- TiSn2Se6, In substitutional on Sn (InSn) in a sheet, on 1 of 6 sublattice sites: DFT (r2SCAN) electron work function 6.16 eV
- monoclinic NbWS4 (space group Pm, no. 6), two-dimensional structure, layer number N = 1: LDA+SOC electron work function 6.14 eV
- (11-20)-oriented trigonal Si5C surface (space group P3m1, no. 156), 5.4 Å thin film: PW91 electron work function 4.93 eV
- (100)-oriented tetragonal lithium iron arsenide surface (space group P4/nmm, no. 129), 5.6 Å thin film: DFT (LDA) (remark: doubtful) electron work function 4.37 eV
- PtNiSi2, thin (010)-oriented layer, ~12 Å thick, indexed on the ordered crystal's axes, outermost Pt replaced by Co: DFT (PBE) electron work function 4.62 eV
- (111)-oriented fluorite-type AuIn2 surface, 11.6 Å thin film: DFT (PBE) electron work function 3.96 eV
- (11-20)-oriented rhombohedral InNbSi2 surface (space group R3m, no. 160), 5.2 Å thin film: DFT (PBEsol) electron work function 4.20 eV
- (11-20)-oriented trigonal TiMoC surface (space group P3m1, no. 156), 7.5 Å thin film: optB86b-vdW electron work function 3.78 eV
- trigonal HfSeTe (space group P3m1, no. 156), two-dimensional structure, number of layers: 4: vdW-DF-C09 (remark: doubtful) electron work function 4.97 eV
- monoclinic CuGaI4 (space group C2/m, no. 12), two-dimensional structure, number of layers: 3: DFT (LDA) electron work function 4.93 eV
- carbon, two-dimensional structure: hybrid DFT (HSE06) (remark: doubtful) electron work function 4.27 eV
- (110)-oriented tetragonal molybdenum mononitride surface (space group I4/mmm, no. 139), 8.0 Å thin film: DFT (PBEsol) electron work function 3.83 eV [experiment: MoN (phase not stated): work function 5.33 eV (capacitor top electrode material)]
- (11-20)-oriented rhombohedral CoNiSi4 surface (space group R-3m, no. 166), 3.8 Å thin film: DFT (PBE) electron work function 4.64 eV
- TaV4, (110) film, about 8 Å thick ({321} on the underlying cubic axes): DFT (PBEsol) electron work function 4.29 eV
- rhombohedral tantalum(IV) telluride (space group R-3m, no. 166), two-dimensional structure, number of layers: 2: DFT (PBE) electron work function 4.37 eV
- (010)-oriented orthorhombic Ru2PAs surface (space group Pmc21, no. 26), 6.5 Å thin film: DFT (PBEsol) electron work function 4.00 eV